PBE+D3(BJ) gives a neutral S interstitial in GeSSe [P3m1] (24-atom cell) (remark: doubtful) a D(E) averaged from about 0.4 eV below to about 0.4 eV above E_F of 0.248 states/eV per atom.
optB86b-vdW gives a Cu substitutional on Ge in NiCo3GeSi3 [No. 146] (1 of 4 replaced) a D(E) averaged from about 0.4 eV below to about 0.4 eV above E_F of 0.339 states/eV per atom.
DFT-r2SCAN predicts that an Ag substitutional on Li (13-fold site) in Li2Si (lithium silicide) [No. 166] (dopant: Ag, 6.25%) has a D(E) averaged from about 0.4 eV below to about 0.4 eV above E_F of 0.184 states/eV per atom.
r²SCAN+D3(BJ) gives a neutral Hf-on-Zr antisite defect in ordered Hf0.5Zr0.5STe [No. 156] (24 atoms per supercell) a D(E) averaged from about 0.4 eV below to about 0.4 eV above E_F of 0.122 states/eV per atom.
DFT-PBE gives a neutral native Li interstitial in lithium iron arsenide [No. 129] (24 atoms per supercell) (remark: doubtful) a D(E) averaged from about 0.4 eV below to about 0.4 eV above E_F of 0.578 states/eV per atom, a spin polarization ratio near the Fermi energy of -16.17 %, a net magnetic moment of the simulation cell (spin only) of 2.715 μ_B and a maximum local spin moment of 1.624 μ_B.
DFT-PBEsol predicts that the (110) molybdenum monoboride surface [No. 141] (5.5 Å thick film) has a D(E) averaged from about 0.4 eV below to about 0.4 eV above E_F of 0.551 states/eV per atom.
DFT (LDA) predicts that KNi2Se2 (potassium nickel selenide) [No. 139] has a D(E) averaged from about 0.4 eV below to about 0.4 eV above E_F of 1.132 states/eV per atom.
r²SCAN+SOC predicts that IrTi2ZrHf4Si8 [No. 6] has a D(E) averaged from about 0.4 eV below to about 0.4 eV above E_F of 0.401 states/eV per atom.
DFT-PBE predicts that a Hg substitutional on Au in PdAu intermetallic [No. 166] (1 of 16 replaced) has a D(E) averaged from about 0.4 eV below to about 0.4 eV above E_F of 0.568 states/eV per atom.
DFT-PBEsol predicts that CSi3 [No. 156] (ε_biaxial = -0.5%, strain plane (0001)) (remark: doubtful) has a D(E) averaged from about 0.4 eV below to about 0.4 eV above E_F of 0.214 states/eV per atom.
PBE+D3 predicts that SnSi5C3Ge3 [No. 8] has a D(E) averaged from about 0.4 eV below to about 0.4 eV above E_F of 0.116 states/eV per atom.
DFT (LDA) gives a neutral native Li interstitial in hcp lithium metal [No. 194] (48 atoms per supercell) a D(E) averaged from about 0.4 eV below to about 0.4 eV above E_F of 0.452 states/eV per atom.
DFT (LDA) gives a neutral Se monovacancy (site 3 of 4) in W3NbS4Se4 [No. 156] (36 atoms per supercell) a D(E) averaged from about 0.4 eV below to about 0.4 eV above E_F of 0.227 states/eV per atom.
AM05 gives a Mg substitutional on Al in ordered Ga1.5Al0.5NAs [No. 156] (1 of 4 replaced) a D(E) averaged from about 0.4 eV below to about 0.4 eV above E_F of 0.162 states/eV per atom.
revTPSS gives a Si substitutional on B in AlBSb2 [No. 160] (1 of 7 replaced) a D(E) averaged from about 0.4 eV below to about 0.4 eV above E_F of 0.168 states/eV per atom.
DFT-r2SCAN gives NbTa3O8 [P2/m] a D(E) averaged from about 0.4 eV below to about 0.4 eV above E_F of 0.389 states/eV per atom.
DFT-PBEsol predicts that L12 Pt3Pd (remark: doubtful) has a D(E) averaged from about 0.4 eV below to about 0.4 eV above E_F of 1.494 states/eV per atom and a ΔE_mix vs. Fm-3m Pd and Fm-3m Pt of -21.45 meV atom⁻¹.
DFT-PBE predicts that Cd substituting for Pd in C15 CaPd2 [Fd-3m] (1 in 16) has a D(E) averaged from about 0.4 eV below to about 0.4 eV above E_F of 0.498 states/eV per atom.
DFT-r2SCAN predicts that fcc thorium has a D(E) averaged from about 0.4 eV below to about 0.4 eV above E_F of 1.204 states/eV per atom.
DFT (LDA) predicts that ZrTiHfSe4Te2 [No. 8] has a D(E) averaged from about 0.4 eV below to about 0.4 eV above E_F of 0.302 states/eV per atom.
optB88-vdW predicts that B1 tantalum carbide has a D(E) averaged from about 0.4 eV below to about 0.4 eV above E_F of 0.321 states/eV per atom.
optB88-vdW predicts that ordered Hf0.75Zr0.25N [No. 8] has a D(E) averaged from about 0.4 eV below to about 0.4 eV above E_F of 0.255 states/eV per atom.
WC predicts that a sheet of TiPtS3Te (remark: doubtful) has a D(E) averaged from about 0.4 eV below to about 0.4 eV above E_F of 0.260 states/eV per atom.
DFT (LDA) predicts that a neutral Mo monovacancy in MoTaS2Se2 [No. 187] (24 atoms per supercell) has a D(E) averaged from about 0.4 eV below to about 0.4 eV above E_F of 0.667 states/eV per atom.
DFT-PBE gives manganese(II) phosphide [No. 12] a D(E) averaged from about 0.4 eV below to about 0.4 eV above E_F of 0.895 states/eV per atom, a spin polarization ratio near the Fermi energy of -11.47 % and a maximum local spin moment of 2.509 μ_B.
rev-vdW-DF2 gives a Te substitutional on Se (next to 3 Ta) in TaWSe4 (tantalum tungsten selenide) [No. 187] (1 of 16 replaced) a D(E) averaged from about 0.4 eV below to about 0.4 eV above E_F of 0.367 states/eV per atom.
DFT-PBE gives AlGaNAs [No. 156] a D(E) averaged from about 0.4 eV below to about 0.4 eV above E_F of 0.136 states/eV per atom.
DFT-PBE gives ordered Mo0.5W0.5IrO4 [No. 2] a D(E) averaged from about 0.4 eV below to about 0.4 eV above E_F of 0.365 states/eV per atom, a spin polarization ratio near the Fermi energy of 41.45 % and a maximum local spin moment of 1.030 μ_B.
vdW-DF-cx predicts that a Ta substitutional on W (site 1 of 2) in WSiC2 [No. 156] (1 of 8 replaced) has a D(E) averaged from about 0.4 eV below to about 0.4 eV above E_F of 0.333 states/eV per atom.
DFT-PBE gives a Cu substitutional on Co (6-fold site) in Zr4Co7Si6 (zirconium cobalt silicide) [No. 229] (1 of 14 replaced) (remark: doubtful) a D(E) averaged from about 0.4 eV below to about 0.4 eV above E_F of 0.477 states/eV per atom.
DFT-PBEsol gives a neutral Ti vacancy in TiTaC2 [R-3m] (28-atom cell) a D(E) averaged from about 0.4 eV below to about 0.4 eV above E_F of 0.246 states/eV per atom.
DFT-PBEsol gives TiZrNbN3 (titanium zirconium niobium nitride) [No. 42] a D(E) averaged from about 0.4 eV below to about 0.4 eV above E_F of 0.432 states/eV per atom.